Computed values

ZnGaAlTeSe₃ (P1) by r²SCAN+rVV10 -> elastic constant (C11) 65.3 GPa, elastic constant (C12) 31.6 GPa, elastic constant (C13) 35.3 GPa, elastic constant (C22) 63.5 GPa, elastic constant (C23) 35.0 GPa, elastic constant (C33) 68.5 GPa
Ce₂AlGe₆ (C2/m) by r2SCAN meta-GGA -> elastic constant (C11) 130 GPa, elastic constant (C12) 61.5 GPa, elastic constant (C13) 36.4 GPa, elastic constant (C22) 119 GPa, elastic constant (C23) 35.3 GPa, elastic constant (C33) 146 GPa
YZnAsO (P4/nmm) by r2SCAN meta-GGA -> elastic constant (C11) 197 GPa, elastic constant (C12) 37.6 GPa, elastic constant (C13) 42.6 GPa, elastic constant (C33) 122 GPa, elastic constant (C44) 21.7 GPa, elastic constant (C66) 44.5 GPa
VCr₂Ru₅ (Fmm2) by r2SCAN meta-GGA -> elastic constant (C44) 91.1 GPa, elastic constant (C55) 116 GPa, elastic constant (C66) 117 GPa